First-principles data

gaseous CS (name: carbon monosulfide) was studied in ωB97X-D3(BJ), where its r(C-S) equals 1.523 Å.

gaseous HCS (name: thioformyl radical) was studied in ωB97X-D3(BJ), where its r(C-S) equals 1.549 Å, its r(C-H) equals 1.090 Å and its θ(H–C–S) equals 133 °.